Calculated properties

Task: estimate the r2SCAN + SOC result for Li<sub>2</sub>CaHfSe<sub>4</sub> (P2/m).
Answer: split-off energy Δ<sub>so</sub> 0.42 eV, valence-band spin-splitting energy 0.00 meV, valence-band spin-splitting coefficient α 0.00 eV Å, spin-splitting energy ΔE (CB) 0.00 meV and spin-splitting coefficient α<sub>CB</sub> 0.00 eV Å

Q: What does r2SCAN+rVV10 give for C<sub>26</sub>H<sub>20</sub>N<sub>4</sub>O<sub>18</sub>Tb<sub>2</sub> (P-1)?
A: The mean atomic volume is 10 Å³ per atom.

Task: estimate the r²SCAN result for HoAgS<sub>2</sub> (P4<sub>1</sub>2<sub>1</sub>2).
Answer: silver 4d occupation number per atom 9.8, barycentre of the filled part of the Ag 4d band referenced to the valence band edge E<sub>v</sub> -3.56 eV, holmium 5d occupation number per atom 1.8, sulfur 3p occupation number per atom 4.8 and barycentre of the filled part of the S 3p band referenced to the valence band edge E<sub>v</sub> -3.06 eV

Q: What does HSE give for CePuH2I4 (P-6m2)?
A: The calculated energy band gap is 2.9 eV.

Task: estimate the r²SCAN result for Mg<sub>4</sub>Pd<sub>2</sub>In<sub>5</sub> (P2/m).
Answer: stiffness matrix element C<sub>44</sub> 29.1 GPa, stiffness matrix element C<sub>55</sub> 21.0 GPa, stiffness matrix element C<sub>66</sub> 21.6 GPa, stiffness matrix element C<sub>15</sub> -11.8 GPa, stiffness matrix element C<sub>25</sub> 4.8 GPa and stiffness matrix element C<sub>35</sub> -3.2 GPa

Q: What does r²SCAN give for Y3Rh7Zn2 (R-3m)?
A: The elastic shear modulus is 58.1 GPa, the modulus of elasticity in tension is 156 GPa, the Poisson ratio (ν) is 0.34, the ρ is 9.10 g/cm3, the bulk modulus (K) is 163 GPa and the universal elastic anisotropy index is 0.56.

Q: What does r²SCAN give for YZn<sub>2</sub>Si<sub>2</sub> (I4/mmm)?
A: The unscreened free-carrier plasma energy ħω_p is 5.86 eV, the lowest principal unscreened plasma frequency is 4.93 eV, the lowest volume plasmon energy E<sub>p</sub> is 15.07 eV, the plasmonic quality factor −ε<sub>1</sub>/ε<sub>2</sub> at 633 nm is 0.27, the solar absorptance α<sub>s</sub> (opaque) is 38 % and the visible light transmittance of a 10 nm film is 23 %.

Q: What does r²SCAN give for VNiRuGa (F-43m)?
A: The average Bader volume per V atom is 9.6 Å³, the average Bader volume per Ni atom is 12.3 Å³, the average Bader volume per Ru atom is 17.5 Å³ and the average Bader volume per Ga atom is 11.9 Å³.

Task: estimate the r²SCAN result for Zr<sub>5</sub>CuZn<sub>4</sub> (P4/mmm).
Answer: real part of the dielectric function at 633 nm 4.5 and imaginary part of the dielectric function at 633 nm 26

Q: What does r²SCAN give for NpAm<sub>4</sub>O<sub>10</sub> (I4/mmm)?
A: The calculated band gap in the semiconducting spin channel is 3.42 eV.

Q: What does r²SCAN give for Sc<sub>3</sub>IrGaAl<sub>2</sub>Ge<sub>2</sub> (Amm2)?
A: The mean imaginary part of the interband dielectric function from 800 to 2500 nm is 13.

Task: estimate the r²SCAN result for Ni<sub>2</sub>PtCu<sub>2</sub>Ga<sub>2</sub> (C2/m).
Answer: nickel 3d occupation number per atom 8.9, normalized first moment of the occupied Ni 3d projected density of states about E<sub>F</sub> -1.65 eV, platinum 5d occupation number per atom 9.0, normalized first moment of the occupied Pt 5d projected density of states about E<sub>F</sub> -3.74 eV, copper 3d occupation number per atom 9.7 and normalized first moment of the occupied Cu 3d projected density of states about E<sub>F</sub> -3.15 eV